Calculated properties

Compound; Space group; System; Theory; Remark; Result
alpha-quartz silica; P3221, trigonal; Au_Si defect, spin state with total moment 1 μB for defect charge -2 and 0 μB for defect charge -3, metastable form of the defect at charge -2; HSE06; "an unsure charge correction; one vibration describes it poorly; such values missed their lab check"; "S (q = -2, from the q = -3 geometry) 74; effective phonon frequency ħΩ for charge state -2 in the -2/-3 configuration coordinate diagram 14 meV; S (q = -3, from the q = -2 geometry) 73; effective phonon frequency ħΩ for charge state -3 in the -2/-3 configuration coordinate diagram 17 meV; photoluminescence linewidth at 0 K for recombination of a valence-band hole with the defect in charge state -3 0.54 eV"
m-hafnium oxide; -; H_i–H_i complex, total magnetic moment 0 μB for q = 0 and 1 μB for q = -1; HISS; "one charge is never the lowest (negative U); one vibration describes it poorly; such values missed their lab check"; "S (q = 0, from the q = -1 geometry) 20; effective phonon frequency ħΩ for charge state 0 in the 0/-1 configuration coordinate diagram 85 meV; effective phonon frequency ħΩ for charge state -1 in the 0/-1 configuration coordinate diagram 68 meV"
β-silicon nitride; -; C_i defect, spin state with total moment 1 μB for defect charge +1 and 2 μB for defect charge 0, metastable form of the defect at charge +1; DD-r²SCAN; "one vibration describes it poorly; from an extrapolated curve; such values missed their lab check"; S (q = +1, from the q = 0 geometry) 19